Simulation summary

compound	space group	case	method	result
TiAs	P63/mmc, #194	external pressure of 7.5 GPa	LAK	DOS within ~0.2 eV of E_F 0.411 states/eV per atom
α-TiPt	-	applied [100]–[010] shear of +3.38%	HSE	DOS within ~0.2 eV of E_F 0.660 states/eV per atom; average Fermi velocity 4.395 10⁵ m/s; strain energy 4.092 meV/atom; shear stress τ 2.522 GPa